{"formula": "aqueous conversion of [Ru(C2H7NO)(H2O)4]²⁺ (octahedral, singlet, ligand bound by 1 alcohol OH and 1 amine N, protonated at coordinated alcohol O) to [Ru(C2H7NO)(H2O)5]²⁺ (octahedral, singlet, ligand bound by 1 amine N, protonated at alcohol O)", "case": "balanced by liquid water; ligand, in any protonation state: ethanolamine", "xc": "LC-ωPBE-D3(BJ)/SMD//B3LYP-D4 with no outer waters", "remark": "not checked against measurements", "change in standard Gibbs free energy at 25 °C [kJ/mol]": 22.7}
{"formula": "aqueous conversion of [CeCl2(H2O)6]²⁺ (square antiprismatic, singlet) to [CeCl2(H2O)7]²⁺ (tricapped trigonal prismatic, singlet)", "case": "H₂O(l) used to balance the equation", "xc": "PBE0-D3(BJ)/SMD//B3LYP-D4 with no outer waters", "remark": "not checked against measurements", "change in standard Gibbs free energy at 25 °C [kJ/mol]": 14.1}
{"formula": "aqueous conversion of [Ce(O2)(H2O)6]²⁺ (distorted dodecahedral, singlet, ligand bound by 2 O) to [Ce(O2)(H2O)5]²⁺ (pentagonal bipyramidal, singlet, ligand bound by 2 O)", "case": "balanced by liquid water; ligand, in any protonation state: peroxide", "xc": "ωB97M-V/SMD//B3LYP-D4 with no outer waters", "remark": "not checked against measurements; a structure keeps a stray imaginary mode", "change in standard Gibbs free energy at 25 °C [kJ/mol]": 13.8}
{"formula": "the aqueous conversion of [Zn(C2O4)2(H2O)]²⁻ (trigonal bipyramidal, singlet, ligand bound by 4 carboxyl O) to [Zn(C2O4)2]²⁻ (tetrahedral, singlet, ligand bound by 4 carboxyl O)", "case": "balanced by liquid water; ligand, in any protonation state: oxalate", "xc": "PBE0-D3(BJ)/SMD//B3LYP-D4 with no outer waters", "remark": "not checked against measurements", "change in standard Gibbs free energy at 25 °C [kJ/mol]": 7.9}